crystal	symmetry	system	functional	remark	result
rhombohedral GaGeSe	#166	-	HSE06 with spin-orbit coupling where it matters, at 300 K	-	density-of-states mass of the holes in HSE06 0.68 mₑ
monoclinic Ti₂NiSi₂ (titanium nickel silicide)	#12	(001) surface, treated as non-magnetic	DFT-r2SCAN	-	surface energy 2.1 J/m²
ZnSiSb2	I-42d	-	r2SCAN+rVV10	-	formation energy 0.0 eV per atom
monoclinic Cd₇GeMg₁₆Se₁₆Te₈	#6	-	HSEsol	-	theoretical band gap 1.8 eV
orthorhombic NiCrO₄ (nickel chromium oxide)	#63	(011) surface	DFT-r2SCAN	-	surface energy 0.6 J/m²
Ba16CaMn7I48	P-1	-	r2SCAN+U+rVV10	-	density 5.00 g/cm³; energy above competing phases 5 meV/atom
hexagonal intermetallic TbRhSn (112̄1) surface	#189	-	RPBE	-	adsorption energy of H by RPBE -0.359 eV; adsorption energy of CO by RPBE -1.49 eV; adsorption energy of H less that of CO by RPBE 1.13 eV
orthorhombic BaCrF₅ (barium chromium fluoride)	#19	(001) surface	HSE06, as a correction to r2SCAN+rVV10	-	ionisation energy by HSE06 7.16 eV; electron affinity by HSE06 at the most stable face 1.30 eV
tetragonal TmNi₂Si₂ (thulium nickel silicide)	#139	-	DFT-r2SCAN	-	volume 14 Å³ per atom
cubic Ba₄GeP₄	#218	-	DFT-HSE06	-	theoretical band gap 1.7 eV
Ruddlesden-Popper Ba₂O₄Sn	-	-	r2SCANh	-	formation energy -2.6 eV per atom
tetragonal intermetallic ZrPt₈	#139	face: (3 0 1), rich: Pt	DFT-r2SCAN	-	surface energy of the lowest termination of (301) at the Pt-rich limit 1.65 J/m²; work function of the lowest termination of (301) at the Pt-rich limit 5.64 eV
brownmillerite Ba₂In₂O₅ (310) surface	-	-	r2SCAN+rVV10	may be polar	surface energy 1.3 J/m²
monoclinic La₂₄ScGa₇O₄₈ (lanthanum scandium gallium oxide)	#8	-	r2SCANh	-	magnetic moment 0.0 μB per atom
hexagonal intermetallic Co₃Ni (0001) surface	#194	-	DFT-r2SCAN	-	work function 4.9 eV
trigonal Pt₂Bi₃Se (platinum bismuth selenide)	#164	-	r2SCAN+rVV10	-	bulk modulus 60 GPa